hybrid DFT (HSE06) gives Rh3Hf3Sb2As (Imm2, no. 44) a calculated E_g (direct) of 1.61 eV.

HSE06+D3 gives PbK2O2 (Cm, no. 8) a calculated E_g (direct) of 3.48 eV and a decomposition energy ΔE_d (compound minus competing phases) of 60 meV atom⁻¹.